r2SCAN+rVV10 on r2SCAN geometries gives cleavage along a (001) plane doped with Ni at Mo sites in tetragonal molybdenum disilicide (#139) (C11b-type structure, Ni coverage 2.44 nm⁻² (1 per 4 in-plane primitive cells), neutral supercell, cut across a 1.33 Å interplanar gap, both faces Si-terminated) (remark: not checked against measurements) a change in the rigid work of separation per Ni atom (from the pure crystal's) of -1.66 eV, a peak traction (in rigid separation, estimated at r2SCAN's peak opening) of 32.9 GPa and a relative change in the peak traction (from the pure crystal's, estimated at r2SCAN's peak opening) of -9.3 %.